Simulation summary

Within DFT-HSE06, zirconium-site mercury in monoclinic ZrO$_2$ (spin magnetic moments of 1 and 0 μB in charge states -3 and -4, respectively) (remark: one charge is never the lowest (negative U); it has rearranged away from the named sites; the host also self-traps holes; such values missed their lab check) is found to have an emission FWHM at 0 K for hole capture in charge state -4 of 0.45 eV. Within harmonic transition-state theory on RPBE//rev-vdW-DF2, the reaction C6H6* → cyclo[CCHCHCHCHCH]* + H* on Cu(111) (remark: the reactant is unbound in this method, so this means little) is found to have a 200 °C forward rate constant, log10(k/s⁻¹) of -0.6, a 300 °C forward rate constant, log10(k/s⁻¹) of 1.7 and a 400 °C forward rate constant, log10(k/s⁻¹) of 3.3. Within ωB97X-D3(BJ), gaseous AsH2I⁻ (doublet, anion of: iodoarsine) is found to have a distance from the arsenic centre to a ligand hydrogen atom of 1.520 Å, an As–I distance of 3.205 Å, a hydrogen–arsenic–hydrogen angle of 92 deg and an angle subtended at As by H and I of 86 deg. A Cl atom (bonded to Al, and to In of the surface) of intact adsorbed AlCl3 on bare a-InGaZnO$_4$ (coverage 0.86 × 10¹⁴ cm⁻²) was studied in PBEsol ΔSCF on r2SCAN+rVV10 geometries (remark: not checked against measurements; one small patch, and a learned potential made the glass), where its ΔE$_B$(Cl 2p3/2) relative to Al-bonded Cl in AlCl$_3$ gas equals -1.72 eV. Within PBEsol ΔSCF on r2SCAN geometries, a Ti atom (bonded to 1 H at 1.98 Å and 5 N at 2.02 to 2.17 Å; bonded to the added H; in the electrode's outer plane) at H on O's site (1.8 Å into the amorphous Al2O3 from the electrode's outer plane) in a stack of metal-insulator-metal stack (amorphous Al$_2$O$_3$, TiN(001) electrodes, O excess of 5.2 atoms/nm²) (remark: atoms' shifts narrowly missed their lab check; one small model of the interface; the stack has a lower, rebuilt form) is found to have a Ti 2p binding energy shift with respect to the same atom without the defect of -0.44 eV, a Ti 2p binding-energy shift excluding final-state screening, vs. the same atom with no defect of -0.32 eV and a final-state (screening) contribution to the Ti 2p binding energy shift relative to the same atom in the defect-free structure of -0.12 eV. Si-O hydrolysis aided by H2NCH2CH2NH2 (aqueous, SiO$_2$ modeled as the cluster Si(OSiH$_3$)$_2$(OH)-OSiH$_3$) (explicit solvation by 3 further H2O, 1 mol dm⁻³ etchant, by an associative mechanism) was studied in LC-ωPBE-D3(BJ)/SMD//B3LYP-D4 (remark: this method missed its lab check), where its Gibbs free energy of activation ΔG‡ at 25 °C for the greatest climb from the reactants or any previously reached minimum equals 50.6 kJ mol⁻¹ and its log10 of the reaction rate per bond in 1/s from the Eyring equation at 25 °C with 1 M etchant equals 3.9. Within rev-vdW-DF2//r2SCAN+rVV10, the reaction [C2H3O2]* + Mo(C6H6)2 → [C2H3O2]Mo(C6H6)* + C6H6 at a full inhibitor layer of acetic acid (bound by AcOH + OH* → C2H3O2* + H2O; 3.4 per nm²) on amorphous SiO$_2$ with 4.1 OH/nm² (slab cell with a surface area of 1.45 nm²) (remark: not checked against measurements; from a constrained structure, not a true saddle; one patch of a glass that a learned potential made; the slab has a lower form) is found to have an activation energy from the adsorbed state of 1.96 eV. Within PBEsol + defect scattering theory, an interstitial nitrogen atom in cubic AlLi (Fd-3m, No. 227) (remark: not checked against measurements; another form has nearly the same energy) is found to have a residual resistivity per atomic percent in the dilute limit of 65.4 μΩ cm per at.%. an H at an O vacancy site in amorphous Ga Zn oxide with Ga and Zn in the atomic ratio 5:1 (site-averaged) was studied in DFT-r2SCAN (remark: a learned potential made the glass; not checked against measurements), where its vacancy-filling energy per H relative to H$_2$ gas, with charge 0 empty and +1 filled and the Fermi energy at the conduction-band minimum (negative if favorable) equals 0.16 eV and its vacancy-filling energy per H relative to H$_2$ gas, with charge +2 empty and +1 filled and the Fermi energy at the conduction-band minimum (negative if favorable) equals -0.82 eV. Within HSE06 on r2SCAN geometries, an O atom (bonded to 2 In and 1 Ga; to 2 In, 1 Ga and 1 Zn without the defect; 3.39 Å from the defect) at an O vacancy holding one H (charge +1; as H on metal; the missing O was bonded to 3 In and 1 Ga; nearest metals In at 2.2 Å, In at 2.3 Å, Zn at 2.8 Å, In at 2.8 Å and Ga at 3.3 Å) in amorphous mixed oxide of indium, gallium and zinc in the atomic proportions 4:1:1 (remark: such values missed their lab check; a learned potential made the glass) is found to have a C_Q(¹⁷O) of 4.36 MHz. the gas-phase dissociation HiPr-fmd → CH3CHNHCHNCH(CH3)2 + CH3 (parent molecule: N,N'-diisopropylformamidine) was studied in ωB97M-V//ωB97X-D3(BJ) (remark: not checked against measurements), where its BDE at 0 K equals 3.48 eV. Within ωB97M-V//ωB97X-D3(BJ), gaseous PCl3 (name: phosphorus trichloride) is found to have a P 3p component of the MO hosting the attached electron after geometry relaxation of the anion of 69 %, a Cl 3p component of the MO hosting the attached electron after geometry relaxation of the anion of 29 % and an rms radius of the anion orbital holding the extra electron after geometry relaxation of 1.8 Å. the (100) 180° domain wall in orthorhombic Pca21 HfO$_2$ (with the tetragonal pattern reversed and the polar layers in register, at +1% biaxial strain across the polar axis) was studied in LDA on r2SCAN+rVV10 geometries (remark: not checked against measurements), where its DW energy equals 288.5 mJ/m² and its barrier for the whole wall to move one step with oxygen crossing the cation plane equals 33.9 mJ/m². Within HSE06 on r2SCAN geometries, an O atom (bonded to 4 Zn; 2.98 Å from the defect) at an O vacancy (charge +2; the missing O was bonded to 1 In and 4 Zn; nearest metals Zn at 2.0 Å, Zn at 2.0 Å, In at 2.3 Å, Zn at 2.8 Å and Zn at 2.9 Å) in amorphous indium-zinc oxide (1:3 In:Zn) (remark: such values missed their lab check; a learned potential made the glass) is found to have a C_Q(¹⁷O) of -2.61 MHz. Within r2SCAN+rVV10, the reaction Al-O + H2O → Al-OH + H-O of one molecule with one Al-O bond in non-crystalline Al$_2$O$_3$ (one typical bond, r = 1.78 Å, θ(Al–O–Al) = 129°/136° to it, nearest neighbors of attacked Al: 5 O, of leaving O: 3 Al) (remark: a learned potential made the glass; other bonds change too; the attacked bond doesn't fully break) is found to have a ZPE(products) − ZPE(free reactant molecule) − ZPE(empty glass) of 0.15 eV. Within RPBE on r2SCAN geometries, rhodium interstitial in amorphous Mo$_2$C (optimized from starting points in the largest free-volume pockets, avg. over sites) (remark: not checked against measurements; a learned potential made the glass) is found to have a solution energy relative to bulk Rh of 0.73 eV. SiIOH adsorbed on Si-terminated Mo3Si(110) was studied in RPBE//rev-vdW-DF2 (remark: the same calculation in rev-vdW-DF2 missed its lab check), where its ΔE$_{form}$ (ref. H$_2$O(g), SiH$_4$(g), HI(g), H$_2$(g)) equals -1.78 eV. Within RPBE on rescaled rev-vdW-DF2 geometries, one C atom filling a single Si vacancy in the top atomic layer of the Si-terminated (10-12) facet of NbSi$_2$ (relaxed C position: off-site) (remark: the same calculation in rev-vdW-DF2 missed its lab check on pure metals) is found to have a substitution energy E$_{subst}$ with CH$_4$ gas minus 2 H$_2$ as the C source and solid Si as the Si sink of 3.29 eV and a segregation energy ΔE$_{seg}$ referenced to a like site 4.1 Å beneath the surface (negative values favour this site) of -1.34 eV. Within HSE06 on r2SCAN geometries, an O atom (bonded to 1 In and 2 Ga; 2.55 Å from the defect) at interstitial H (charge +1; as a hydroxyl; nearest metals Ga at 2.6 Å, Zn at 2.6 Å, Ga at 2.6 Å, Ga at 2.9 Å and Ga at 3.3 Å) in amorphous mixed oxide of indium, gallium and zinc in the atomic proportions 2:3:1 (remark: such values missed their lab check; a learned potential made the glass) is found to have a C_Q(¹⁷O) of 6.33 MHz. Within DFT-r2SCAN, an O atom (bonded to 4 Zn; 3.80 Å from the defect) at interstitial H (charge +1; as a hydroxyl; nearest metals Zn at 2.4 Å, Zn at 2.5 Å, Zn at 2.6 Å, In at 2.8 Å and In at 3.6 Å) in amorphous mixed oxide of indium, gallium and zinc in the atomic proportions 4:2:3 (remark: not checked against measurements; a learned potential made the glass; includes a lasting rearrangement of the glass; without the cell's charged background, about 0.2 eV higher per unit of positive charge; with the core hole its sign may differ) is found to have an initial-state O 1s core-level binding energy shift relative to the O average in the defect-free film of 0.10 eV and a change in the atom's initial-state O 1s binding energy on introducing the defect of -0.09 eV. gaseous MoMeCl3 (name: trichloro(methyl)molybdenum) was studied in PBE0-D3(BJ)//ωB97X-D3(BJ) (remark: the singlet is spin-contaminated, so the true gap is probably about twice this), where its E(singlet) − E(triplet) equals 0.38 eV. Within PBE0-D3(BJ)//ωB97X-D3(BJ), the gas-phase reaction HfCl4 + Si(OH)(OSiH3)3 → Hf(OSi(OSiH3)3)Cl3 + HCl (second reactant: a molecular model of a lone silanol; surface modeled: silica) (remark: not checked against measurements) is found to have a molar reaction enthalpy Δ$_r$H at T = 298 K of -10.7 kJ mol⁻¹. Within DFT-r2SCAN, Ru substituting for Al at the coincidence interface of RuAl(110) with Ti(0001) (most stable site, one antisite atom per 1.26 nm², matched at 10:18 surface cells, rotated by 5.3°, Ti strained by -2.2% and -4.2%) (remark: an idealized interface, with no sites tried inside the Ti; a lower structure may exist; a lower, rearranged form isn't counted) is found to have a nearest-neighbor Ru-Ti distance from the antisite atom of 2.48 Å, a minimum Ru-Ru interatomic distance measured from the antisite atom of 2.62 Å, a nearest-neighbor Ru-Al distance from the antisite atom of 2.94 Å, a Hirshfeld-partitioned magnetic moment of the antisite Ru of 0.00 μB and a Voronoi cell volume of the Ru antisite atom of 14.0 Å³. The reaction Mg-O + H2O → Mg-OH + H-O of one molecule with one Mg-O bond in non-crystalline MgSiO$_3$ (at one 1.91 Å bond picked for a low transition state, with the attacked Mg bonded to 5 O, and the leaving O to 1 Si and 2 Mg at angles of 88° and 170° to the bond, with the molecule beside it, before it reacts) was studied in r2SCAN+rVV10 (remark: a learned potential made the glass; other bonds change too), where its Mg···O separation of the attacked centre and the leaving atom equals 1.90 Å, its Mg–O_mol distance at the attacked Mg equals 3.27 Å, its d(O_molecule–H_transferred) equals 1.00 Å and its r(leaving O···transferred H) equals 2.47 Å.